First-principles data

| Formula | Space group | System | Functional | Volume per atom [Å^3/atom] |
|---|---|---|---|---|
| As2Ga4PSb | I-4, tetragonal | - | WC | 24 |
| Cd6TeS5 | Cm | - | rVV10 | 27 |
| Mg5PdAl | P4/mmm | - | BLYP | 21 |
| InGa4PAs4 | R3m | at 2 GPa | r2SCAN+D4 | 22 |